{"formula": "BaZr3O4F6", "sg": "Fm-3m", "xc": "r2SCAN", "root-mean-square displacement of Ba along one axis at 298 K [angstrom]": 0.079, "root-mean-square displacement of Zr along one axis at 298 K [angstrom]": 0.056, "root-mean-square displacement of O along one axis at 298 K [angstrom]": 0.069, "root-mean-square displacement of F along one axis at 298 K [angstrom]": 0.091}
{"formula": "Lu3AlO6", "sg": "Cmc21", "case": "absolute temperature 600 K", "xc": "r2SCAN", "50% thermal conductivity accumulation frequency at 100 nm grain size [cm⁻¹]": 64, "90% thermal conductivity accumulation frequency at 100 nm grain size [cm⁻¹]": 359}